Task: estimate the r²SCAN result for Cu2TiO4 (space group P21/c).
Answer: ρ_calc 5.02 g/cc and cohesive energy per atom 5.19 eV/atom

Q: What does r²SCAN give for YScZrO5 (space group P21/c)?
A: The ρ_calc is 5.05 g/cc and the cohesive energy per atom is 7.32 eV/atom.

Task: estimate the r2SCAN+U result for InVO3 (space group P4mm).
Answer: ρ_calc 5.46 g/cc, energy above the convex hull of competing phases 291 meV atom⁻¹ and DOS at the Fermi level 0.17 per eV per atom

Q: What does r2SCAN+rVV10 give for BiGaO3 (space group Pc)?
A: The ρ_calc is 8.45 g/cc, the energy above the convex hull of competing phases is 16 meV atom⁻¹ and the cohesive energy per atom is 4.53 eV/atom.

Experimentally, RuO4 (C2/c) has a density of 3.29 g/cm³ (monoclinic, 298 K).
Task: estimate the r2SCAN+rVV10 result for RuO4 (space group C2/c).
Answer: ρ_calc 3.82 g/cc and cohesive energy per atom 4.30 eV/atom

Task: estimate the r²SCAN result for LuFe6Ga6 (space group Immm).
Answer: ρ_calc 8.46 g/cc, energy above the convex hull of competing phases -21 meV atom⁻¹, cohesive energy per atom 4.07 eV/atom and DOS at the Fermi level 0.39 per eV per atom

In the lab, CdBr2 (R-3m) shows a density of 5.19 g/cm³ (298 K) and a cohesive energy of 155 kcal/mol (total bonding energy per mole of formula units).
Task: estimate the r2SCAN+rVV10 result for cadmium bromide (space group I41/amd) (without spin polarization).
Answer: ρ_calc 5.08 g/cc and cohesive energy per atom 2.41 eV/atom

Task: estimate the r2SCAN+rVV10 result for NiSc2Se5 (space group P-3).
Answer: ρ_calc 5.07 g/cc, energy above the convex hull of competing phases 88 meV atom⁻¹, cohesive energy per atom 4.63 eV/atom and DOS at the Fermi level 0.19 per eV per atom

Task: estimate the r²SCAN result for TbFeSi (space group Pnma).
Answer: ρ_calc 7.45 g/cc, energy above the convex hull of competing phases 81 meV atom⁻¹ and DOS at the Fermi level 0.36 per eV per atom

Q: What does r²SCAN give for Nb2PdSn2 (space group Pnma)?
A: The ρ_calc is 8.87 g/cc, the energy above the convex hull of competing phases is 110 meV atom⁻¹, the cohesive energy per atom is 4.91 eV/atom and the DOS at the Fermi level is 0.53 per eV per atom.

Q: What does r2SCAN+U give for V3Si2O8 (space group Pc)?
A: The ρ_calc is 4.25 g/cc and the energy above the convex hull of competing phases is 26 meV atom⁻¹.

Q: What does r2SCAN+U give for LaMnF6 (space group P-1)?
A: The ρ_calc is 4.63 g/cc and the energy above the convex hull of competing phases is 12 meV atom⁻¹.

As measured, SrSO4 (celestine, Pnma) has a density of 3.96 g/cm³.
Q: What does r²SCAN give for strontium sulfate (space group I-42m)?
A: The ρ_calc is 3.56 g/cc and the cohesive energy per atom is 5.09 eV/atom.

Q: What does r2SCAN+rVV10 give for η-Mn3N2 (space group I4/mmm)?
A: The ρ_calc is 6.12 g/cc, the cohesive energy per atom is 4.64 eV/atom and the DOS at the Fermi level is 0.289 per eV per atom.

Q: What does r²SCAN give for Ti3Mn2H2 (space group I4/mmm)?
A: The ρ_calc is 5.35 g/cc, the energy above the convex hull of competing phases is 28 meV atom⁻¹, the cohesive energy per atom is 3.87 eV/atom and the DOS at the Fermi level is 0.61 per eV per atom.

Q: What does r²SCAN give for Y4Co5Ru (space group C2)?
A: The ρ_calc is 6.80 g/cc, the energy above the convex hull of competing phases is 45 meV atom⁻¹, the cohesive energy per atom is 4.79 eV/atom and the DOS at the Fermi level is 0.68 per eV per atom.

Task: estimate the r2SCAN+rVV10 result for BiPd2ZrS6 (space group Pm).
Answer: ρ_calc 5.40 g/cc, energy above the convex hull of competing phases 74 meV atom⁻¹, cohesive energy per atom 4.37 eV/atom and DOS at the Fermi level 0.03 per eV per atom

Task: estimate the r2SCAN+rVV10 result for Sc2GeS5 (space group Pmm2).
Answer: ρ_calc 3.14 g/cc, energy above the convex hull of competing phases 28 meV atom⁻¹ and cohesive energy per atom 4.99 eV/atom

Q: What does r2SCAN+U give for Mn3O5 (space group P-1)?
A: The ρ_calc is 4.91 g/cc, the energy above the convex hull of competing phases is 38 meV atom⁻¹ and the DOS at the Fermi level is 0.24 per eV per atom.

Q: What does PBEsol give for BaTaO3 (space group Pm-3m)?
A: The ρ_calc is 9.02 g/cc, the energy above the convex hull of competing phases is 0 meV atom⁻¹ and the DOS at the Fermi level is 0.23 per eV per atom.

Q: What does r2SCAN+rVV10 give for NbMoMn3P5 (space group Pmc21)?
A: The ρ_calc is 5.83 g/cc, the energy above the convex hull of competing phases is 51 meV atom⁻¹, the cohesive energy per atom is 4.77 eV/atom and the DOS at the Fermi level is 0.43 per eV per atom.

Q: What does r2SCAN+rVV10 give for CsFeTe2 (space group I-4m2)?
A: The ρ_calc is 5.26 g/cc, the energy above the convex hull of competing phases is 87 meV atom⁻¹ and the cohesive energy per atom is 3.26 eV/atom.

Q: What does r²SCAN give for Y3N (space group I4/mmm)?
A: The ρ_calc is 4.94 g/cc, the energy above the convex hull of competing phases is 50 meV atom⁻¹, the cohesive energy per atom is 5.22 eV/atom and the DOS at the Fermi level is 0.57 per eV per atom.

Task: estimate the r²SCAN result for Mg3Si4(BF4)6F16 (space group P-3).
Answer: ρ_calc 2.39 g/cc, energy above the convex hull of competing phases 7 meV atom⁻¹ and cohesive energy per atom 5.13 eV/atom